Computed values

Sr$_{2}$WO$_{4}$ (space group I4/mmm), +1% (100) biaxial strain | r2SCAN | density of states within about 0.2 eV of the Fermi energy: 0.304 states/eV per atom | E(ε) − E(0): 1.834 meV atom⁻¹ | average of the two in-plane principal stresses (tension taken as positive): 2.222 GPa
Ti$_{3}$GaC (space group Pm-3m) | PBEsol | density of states within about 0.2 eV of the Fermi energy: 0.605 states/eV per atom | Hill shear modulus: 106.0 GPa | E$_{Hill}$: 262.2 GPa | C11: 358.1 GPa | C12: 70.30 GPa | C44: 86.20 GPa